Task: estimate the r2SCAN+rVV10 result for anatase-type TiO2 with 4 substitutional Ta and 1 vacancy, all on the Ti sublattice, per 16-formula-unit cell (energetically most favorable arrangement found, stress-free (P-4m2), referred to the ideal anatase cell with a ≤ b) (remark: not checked against measurements).
Answer: a-axis lattice constant 3.833 Å, cell parameter along the b axis 3.833 Å, unit-cell edge length c 9.452 Å and volume per formula unit 34.72 Å³

Q: What does harmonic transition-state theory on RPBE//rev-vdW-DF2 give for the reaction Al(C2H5)(acac)* → Al(acac)* + C2H5* on Al-terminated θ-CuAl2(001) (acac: acetylacetonate)?
A: The decadic logarithm of the forward rate coefficient in s⁻¹ at 200 °C is 1.3, the decadic logarithm of the forward rate coefficient in s⁻¹ at 300 °C is 3.3 and the decadic logarithm of the forward rate coefficient in s⁻¹ at 400 °C is 4.8.

Q: What does rev-vdW-DF2 give for the SiCl3N(CH3)2–MoSi2(110) adsorption system (tetragonal substrate, molybdenum/silicon surface termination) (remark: this method missed its lab check on binding energies)?
A: The ΔG of adsorption at 200 °C and a pressure of 10 Pa, harmonic adsorbate model is -0.29 eV, the ΔG of adsorption at 300 °C and a pressure of 10 Pa, harmonic adsorbate model is 0.00 eV and the ΔG of adsorption at 400 °C and a pressure of 10 Pa, harmonic adsorbate model is 0.28 eV.

Q: What does HSE06 hybrid DFT give for monolayer puckered GeS (free-standing) containing In_Ge (remark: such sites, shapes and spins missed their lab check)?
A: The net spin polarization N_↑ − N_↓ in the +1 charge state is 0.0 μB, the nearest-neighbour In–S distance in charge state +1 is 2.45 Å, the In Bader charge, charge state +1 is 1.35 e, the net spin polarization N_↑ − N_↓ in the 0 charge state is 1 μB, the nearest-neighbour In–S distance in charge state 0 is 2.57 Å and the In Bader charge, charge state 0 is 0.98 e.

Task: estimate the r2SCAN meta-GGA result for a F–B defect pair (F_N–B_Ga) in hexagonal GaN (charge +2, Cs symmetry, local vibrational mode: the 2nd highest of 9).
Answer: wave number within the harmonic approximation 920 cm^-1 and harmonic vibrational frequency with the defect's ¹¹B replaced by ¹⁰B 950 cm^-1

Q: What does r2SCAN+rVV10//rev-vdW-DF2 give for CHCHCHCHC(CH)O on Ir(211) (remark: the same calculation in rev-vdW-DF2 missed its lab check)?
A: The formation energy taking CH4(g), H2O(g) and H2(g) as reference states is 5.09 eV.

Task: estimate the r2SCAN+rVV10 result for MnCp2 adsorbed on α-cristobalite SiO2(101) with 4.9 single silanols per nm² (not dissociated, surface concentration 0.61E14 cm-2).
Answer: deformation energy of the surface 0.15 eV, adsorbate strain energy (distortion/interaction analysis) 0.09 eV, interaction energy of adsorbate and substrate frozen in their adsorbed geometries -1.10 eV and Ec^nl contribution to E_ads -0.45 eV

Q: What does r2SCAN+rVV10 give for a vacuum-separated ZrO2 (011) slab containing 8 cation planes and constructed from the non-centrosymmetric orthorhombic structure (space group Pca2_1) (c as the polar axis, uptake of 3 HCl per surface in a 38 Å² cell) (remark: not checked against measurements; it may have no barrier to the lower form; only metastable)?
A: The mean bond length of Cl bound to 1 cation (at the polarization's negative face) is 2.40 Å, the mean Bader charge of Cl bound to 1 cation (at the polarization's negative face) is -0.63 e, the mean Bader charge of ClH bound to no cations (at the polarization's negative face) is -0.01 e, the mean bond length of oxygen with 3 cation neighbours on the negatively polarised face is 2.09 Å, the average Bader charge of 3-fold cation-coordinated oxygen at the negatively polarized surface is -1.30 e and the mean bond length ⟨d⟩ between OH and its 3 cation neighbours on the face with negative bound charge is 2.33 Å.

Q: What does ωB97M-V//PBE0-D3(BJ) give for the gas-phase reaction Ti(OMe)4(C2H4) → Ti(OMe)4 + C2H4 (remark: not checked against measurements; a ligand is only loosely held)?
A: The bond-breaking enthalpy at 298 K is 9.3 kJ/mol, the G(products) − G(reactants) at 298 K and 1 bar is -23 kJ/mol, the G(products) − G(reactants) at 500 K and 1 bar is -49 kJ/mol and the G(products) − G(reactants) at 700 K and 1 bar is -75 kJ/mol.

Q: What does r2SCAN-D4//ωB97X-D3(BJ) give for the formation of RuH(dmbd)(NH2)(CO)2 by gas-phase oxidative addition of NH3 to Ru(dmbd)(CO)2 (dmbd: 2,3-dimethylbutadiene) (remark: the same calculation in ωB97M-V missed its lab check on activation energies)?
A: The enthalpy of the singlet transition state relative to the separated reactants at 298 K is 60.5 kJ/mol.

Task: estimate the r2SCAN-D4//ωB97X-D3(BJ) result for the gas-phase dissociative ionization e⁻ + GeH2(NMe2)2 → GeH2(NMe2)⁺ + NMe2 + 2 e⁻ (remark: not checked against measurements).
Answer: thermochemical reaction threshold ΔE(0 K) 9.21 eV

Task: estimate the DD-PBE0 on HSE06 geometries result for an interstitial Co atom (Co_i) in monoclinic HfO2 (q = +3, S = 1, ~Ci).
Answer: integrated spin density summed over all Co sites 1.87 electrons, integrated spin density summed over all Hf sites 0.00 electrons and integrated spin density summed over all O sites 0.13 electrons